Formula & Space group & System & Method & Remark & Result \\
\hline
monoclinic InGaZnO$_{4}$ & #10 & vacancy-vacancy pair (V$_{\mathrm{Zn}}$–V$_{\mathrm{Zn}}$), cation-ordered structure, lowest-energy configuration for each charge state & r2SCAN & the supercell may bias an open shell's anisotropy; not checked against measurements & formation energy shift per percent of tensile biaxial (001) strain, q = -1, at E$_{F}$ = E$_{V}$ -172 meV/%; linear coefficient of E$_{f}$(ε) for uniaxial stress in the [100] direction, ε > 0 in tension, charge state -1, ε$_{F}$ at the VBM -51 meV/% \\
monoclinic HfO$_{2}$ & #14 & interstitial Mo (Mo$_{\mathrm{i}}$), ground-state structure at each charge state q & DD-r2SCAN & the supercell may bias an open shell's anisotropy; not checked against measurements & formation energy shift per percent of tensile biaxial (001) strain, q = +1, at E$_{F}$ = E$_{V}$ -82 meV/%; linear coefficient of E$_{f}$(ε) for uniaxial stress in the [100] direction, ε > 0 in tension, charge state +1, ε$_{F}$ at the VBM -93 meV/% \\
beta-Si$_{3}$N$_{4}$ & - & Hg atom occupying a Si lattice site (Hg$_{\mathrm{Si}}$), ground-state structure at each charge state q & r2SCAN & the supercell may bias an open shell's anisotropy; not checked against measurements & rate of change of formation energy with (001) in-plane biaxial tensile strain at charge 0 -383 meV/%; strain sensitivity of the defect formation energy under [100] uniaxial tensile stress, signed minimum over orientations (q = 0) -195 meV/%; highest slope of formation energy vs. tensile strain among defect orientations, uniaxial stress along [100], charge 0 -21 meV/% \\
MgO & - & vacancy-N pair (V$_{\mathrm{Mg}}$–N$_{\mathrm{O}}$), ground-state structure at each charge state q & r2SCAN & the supercell may bias an open shell's anisotropy; not checked against measurements & minimum dE_f/dε over defect orientations for biaxial tensile strain in the (001) plane, q = -1, E$_{F}$ at the VBM -101 meV/%; maximum dE_f/dε over defect orientations for biaxial tensile strain in the (001) plane, q = -1, E$_{F}$ at the VBM -47 meV/%; lowest slope of formation energy vs. tensile strain among defect orientations, uniaxial stress along [110], charge -1, Fermi level at the valence band maximum -85 meV/%; maximum strain derivative of the defect formation energy over orientations, uniaxial tension along [110], charge state -1, Fermi level at the VBM -11 meV/% \\